Crystal & Symmetry & System & Method & Remark & Result \\
\hline
amorphous indium zinc oxide with an atomic In:Zn ratio of 5:1 & - & O atom (bonded to 2 In and 1 Zn at 2.00 to 2.10 Å), defect-free, melt-quenched sample 4 & r2SCAN meta-GGA & such values missed their lab check; a learned potential made the glass & quadrupole coupling C_Q of ¹⁷O 3.33 MHz; field-gradient asymmetry η 0.38 \\
β-Ga$_{2}$O$_{3}$ & No. 12 & S$_\text{O}$-H$_\text{i}$ complex, O site with 3 Ga ligands, mean bond length 1.91 Å, net spin moment 0 μB when the charge is +3 and 1 μB when it is +2 & HSE06 hybrid DFT & one charge is never the lowest (negative U); the pair isn't bound at some charges & transition level above valence band (+3/+2) 1.86 eV; transition level below conduction band (+3/+2) 2.35 eV \\